DFT results

optB88-vdW on rev-vdW-DF2 geometries gives an ordered monolayer of the silanetriol C11H27NO3Si (O-H* + R-Si(OH)3 → O-Si(OH)2R* + H2O, R = 11-aminoundecyl) on hydroxylated (0001) surface of α-Al$_2$O$_3$ with a bridging OH coverage of 15.3 per nm² (molecular coverage 3.41 nm⁻², 2 per periodic cell) (remark: not checked against measurements; the silanes aren't cross-linked) a reaction energy per molecule (from the uncoated surface and the gas, negative if favourable) of -1.77 eV.

PBEsol (partly with r²SCAN force constants) + T-matrix and Boltzmann transport gives substitutional Fe on the C site (Fe$_{C}$) in 4H-SiC (4H stacking, cubic-like k site of C, charge +1, 1 unpaired electron, Fe relaxed away from the site like an interstitial beside a vacancy, free-carrier–phonon scattering omitted, averaged over crystal directions) (remark: the same calculation in r2SCAN missed its lab check on dopants that give free carriers; the defect's scattering is probably a little low; leaves out scattering by the defect's spin or reorientation; may not be converged in the phonon mesh; from a small supercell, whose images affect the defect strongly) a threshold defect concentration (lowering the lattice thermal conductivity at 300 K by 10%) of 1.1e+18 cm⁻³ and a threshold defect concentration (lowering the lattice thermal conductivity at 300 K by 50%) of 2.2e+19 cm⁻³.